Computed values

| formula | functional | remark | result |
|---|---|---|---|
| MoCl3_ads → MoCl2_ads + Cl_ads on silicon-terminated Mo3Si(110) | r²SCAN+rVV10//rev-vdW-DF2 | the same calculation in rev-vdW-DF2 missed its lab check; no saddle was found on the path | ΔE_max of the proposed path vs. adsorbed reactant 0.22 eV |
| process SiF3Br(g) + e⁻ → SiF2Br(g) + F⁺(g) + 2e⁻ | CCSD(T)//ωB97X-D3(BJ) | not checked against measurements | minimum energy thermochemically required for the reaction at 0 K 24.22 eV |